According to HSE06 on r2SCAN geometries, an H atom (neighbours In at 1.80 Å (which has 5 O), In at 2.11 Å (6 O); nearest O at 2.49 and 2.52 Å) at an O vacancy with one H 2.3 Å away (charge -1; as H on metal; the missing O was bonded to 1 In and 3 Ga; the metals nearest to the vacant site are Ga at 1.6 Å, Ga at 1.7 Å, Ga at 2.3 Å, In at 2.7 Å and Ga at 3.3 Å) in amorphous indium gallium oxide with an atomic In:Ga ratio of 1:2 (remark: such values missed their lab check, which had only other elements; a learned potential made the glass; metals trap two of the electrons, and in HSE06 such forms are almost never as stable as charge +1) has a quadrupole coupling C_Q of ²H of 0.048 MHz and a field-gradient asymmetry η of 0.42.

According to rev-vdW-DF2//r2SCAN+rVV10, the reaction InMe3 → InMe2* + Me* (dissociative adsorption) on bare monoclinic HfO2(-111) (1.31 nm² cell) (remark: r2SCAN+rVV10 missed its lab check on barriers; the saddle may be that of another motion) has an activation barrier (from the adsorbed state) of 0.20 eV, a transition-state energy (relative to the separated reactants) of -1.03 eV and a reverse barrier of 0.07 eV.

At the hybrid DFT (HSE06) level, the boron–yttrium complex (B$_{Si}$–Y$_{Hf}$) in tetragonal hafnium silicate in I4$_1$/amd, No. 141 (ground-state configuration in each charge state) (remark: not checked against measurements) shows a transition level above valence band (0/-1) of 1.55 eV, a pressure coefficient of the transition level's height above the valence band (0/-1) of -18 meV/GPa and a pressure coefficient of the transition level's depth below the conduction band (0/-1) of 43 meV/GPa.

At the LAK on r2SCAN geometries level, a Ga atom (bonded to 5 O; 3.60 Å from the defect) at an O vacancy with one H 2.2 Å away (charge -1; as H on metal; the missing O was bonded to 3 Ga; the metals nearest to the vacant site are Ga at 1.5 Å, Ga at 1.6 Å, Ga at 2.2 Å, In at 3.2 Å and Ga at 3.4 Å) in amorphous indium gallium oxide with an atomic In:Ga ratio of 1:5 (remark: such values missed their lab check; a learned potential made the glass; metals trap two of the electrons, and in HSE06 such forms are almost never as stable as charge +1; the sign means little, as η is near 1) shows a quadrupole coupling C_Q of ⁷¹Ga of 12.3 MHz.

According to r2SCAN with a full core hole, an O atom (of a hydroxyl; neighbours Ga at 1.89 Å (which has 4 O), Ga at 2.14 Å (5 O); H at 0.979 Å; 0.98 Å from the defect) at interstitial H (charge +1; as a hydroxyl; nearest metals Ga at 2.3 Å, Ga at 2.6 Å, Ga at 2.7 Å, Ga at 3.1 Å and Ga at 3.3 Å) in amorphous gallium zinc oxide with an atomic Ga:Zn ratio of 2:1 (remark: such values missed their lab check; a learned potential made the glass; includes a lasting rearrangement of the glass) has a shift of the onset of the O K-edge absorption (relative to the same atom without the defect) of 1.08 eV and a shift of the centroid of the O K-edge absorption (relative to the same atom without the defect) of 0.70 eV.

At the r2SCAN+rVV10 level, the band of the Hf-O stretch of OH bonded to Hf (one mode per cell) at the reacting site after the step O-Hf(NEtMe)(OH)2* + H2O → O-Hf(OH)3* + HNEtMe (earlier: Hf(NEtMe)4 binds at O-H and loses NEtMe as HNEtMe, then H2O replaces the grafted group's NEtMe with OH, releasing HNEtMe (twice)) on α-cristobalite SiO2(101) with 4.9 single silanols per nm² (1.6 nm² cell) (remark: the product may have lower forms) shows a mean length of the stretching bonds of 1.919 Å and a Cartesian force constant between the bond's two atoms (along the bond) of 24.9 eV/Å².

According to binary-encounter-Bethe (BEB) theory on G0W0 levels//ωB97X-D3(BJ), gaseous Ni(CO)(N2) (name: carbonyl(dinitrogen)nickel) (remark: not checked against measurements) has a total electron-impact ionization cross section at 50 eV of 9.61 Å², a total electron-impact ionization cross section at 70 eV of 10.7 Å², a total electron-impact ionization cross section at 100 eV of 11.2 Å², a total electron-impact ionization cross section at 200 eV of 10.1 Å², a total electron-impact ionization cross section at 500 eV of 6.82 Å² and a total electron-impact ionization cross section at 1000 eV of 4.41 Å².

According to LC-ωPBE-D3(BJ)/SMD//B3LYP-D4 with no outer waters, the aqueous conversion of [Mn(C6H4O2)2(H2O)]²⁻ (distorted trigonal bipyramidal, sextet, ligand bound by 4 phenolic O) to [Mn(C6H4O2)2]²⁻ (tetrahedral, sextet, ligand bound by 4 phenolic O) (balanced by liquid water; ligand, in any protonation state: catecholate) (remark: not checked against measurements) has a standard Gibbs energy change at 25 °C of -11.6 kJ/mol.

According to rev-vdW-DF2, the elementary step cyclo[C(CH$_2$CH$_3$)(SiH$_3$)CHCHCHCH]* → cyclo[C(CH$_2$CH$_3$)(SiH$_2$)CHCHCHCH]* + H* on the Co/Si-terminated CoSi$_2$(110) surface (remark: not checked against measurements) has a reaction energy (each species adsorbed separately) of -0.61 eV.

According to PBEsol on rescaled r2SCAN geometries, an unsupported nanowire of diameter 2.04 nm with its axis along [100], made of cubic tantalum in Im$\bar{3}$m, No. 229 (60 atoms per unit cell, T = 300 K, transport along the wire axis) (remark: not checked against measurements) has a ballistic conductance of 53.0 G₀, a ballistic conductance per cross-sectional area of 1.27 ×10¹⁵ S/m², a ratio to the bulk's ballistic conductance per area of 0.687 and a ratio to the bulk's conductivity (at the same constant relaxation time) of 0.507.

According to harmonic transition-state theory on RPBE//rev-vdW-DF2, the fragmentation of surface-bound SiI$_3$N(CH$_3$)$_2$ into surface-bound N(CH$_3$)$_2$ and SiI$_3$ on the silicon-terminated (10$\bar{1}$1) face of MoSi$_2$ in its hexagonal form has a log10 of the reaction probability per collision from the gas (300 °C) of -22.9.

At the HSE06 on r2SCAN+rVV10 geometries level, polar orthorhombic (Pca21) ZrO$_2$ with Sn on 6.25% of the cation sites ((111) layer under equibiaxial strain of +2%, one Zr$_{30}$Sn$_2$O$_{64}$ special quasi-random cell, domain-wall-free switching through Pbcm with oxygen displaced across the cation layers) (remark: not checked against measurements) shows a switching barrier of 193.4 meV per formula unit.